Computed values

[DFT-r2SCAN] LaBi2F11 in Ibam: nearest neighbours (Bi–F) = 2.12 Å, nearest neighbours (La–F) = 2.42 Å
[DFT-r2SCAN] Li2BaBe4O6 in P4/ncc: energy of formation = -2.75 eV/atom
[DFT-r2SCAN] Zr4MnCu3 in P4/mmm: permittivity at 633 nm (ε1) = -2.1, permittivity at 633 nm (ε2) = 14
[DFT-r2SCAN] BiSc6Se4 in Cmcm: states at Fermi level with spin-orbit coupling = 0.71 per eV per atom
[DFT-HSE06] Be2Am2SiO7 in P-42_1m: calculated band gap = 3.26 eV
[DFT-r2SCAN] Ir4Zn5 in I4/mmm: reflectance (450 nm) = 53 %, reflectance (550 nm) = 53 %, reflectance (633 nm) = 51 %, reflectance (650 nm) = 51 %
[r²SCAN+rVV10] AgCuZnGeTe4 in I-4: interband ε2 (0.5 eV) = 5.0, interband ε2 (0.75 eV) = 7.4, interband ε2 (1 eV) = 8.9, interband ε2 (1.25 eV) = 8.3, interband ε2 (1.5 eV) = 6.0, interband ε2 (2 eV) = 3.9
[DFT-r2SCAN] Ba2Au3In6 in P-62m: reflectance (450 nm) = 56 %, reflectance (550 nm) = 55 %, reflectance (633 nm) = 57 %, reflectance (650 nm) = 59 %
[r²SCAN shifted to the HSE06 gap] NaCl-type cuprous bromide: direct absorption at 589 nm = 0.00 per μm, efficiency of an ideal solar cell 0.5 μm thick by direct absorption = 0.1 %
[DFT-r2SCAN] Sc12Co6Bi in Im-3: unscreened plasma energy of free electrons = 2.06 eV, lowest plasmon = 13.56 eV, sunlight absorbed by an opaque piece = 47 %, daylight through a 10 nm film = 19 %, mean interband ε2 from 800 to 2500 nm = 26
[r²SCAN+rVV10] Cs2AuICl6 in I4/mmm: mean Bader charge (Cs) = 0.90 e, mean Bader charge (Au) = 0.54 e, mean Bader charge (I) = 0.88 e, mean Bader charge (Cl) = -0.54 e
[GW (G₀W₀@r²SCAN)] Ba3Sc2O6 in I4/mmm: calculated band gap = 3.80 eV
[DFT-r2SCAN] TiTaZn4 in F-43m: elastic constant (C11) = 261 GPa, elastic constant (C12) = 82.2 GPa, elastic constant (C44) = 75.2 GPa
[DFT-r2SCAN] Ni3Cu2Ge2 in R-3m: quadrupole coupling size (Ge) = 49.7 MHz, highest NQR line (Ge) = 8.28 MHz
[r²SCAN+rVV10] Rb2YUSe4 in P2/m: energy of formation = -1.82 eV/atom
[DFT-r2SCAN] NdPd2Si2 in I4/mmm: resistivity times mean free path along worst axis = 14.8 ×10⁻¹⁶ Ω m²